Calculated properties

## ZnO, V_O–N_O, charge -1, atom: N with 4 Zn at 1.91 to 1.93 Å, part of the defect
r²SCAN ΔSCF results
remark: such values missed their lab check
N 1s binding energy minus that of nitrogen substituting for oxygen in charge state -1: 0.07 eV
initial-state N 1s binding-energy shift with respect to the N_O defect with charge -1: 0.19 eV
final-state contribution to the N 1s core-level shift relative to N on the O site in charge state -1: -0.12 eV

## 2H-WSe2, H_i–P_Se, 2H polytype, at the measured lattice, charge 0, C3v symmetry
RPBE results
length of the defect's P-H bond: 1.415 angstrom